We ran PBE0-D3(BJ)//ωB97X-D3(BJ) on the gas-phase dissociation nPrCOOH → CH3CH2CH2CO + OH (parent molecule: butyric acid) (remark: not checked against measurements) and found that its bond dissociation energy at 0 K is 4.59 eV.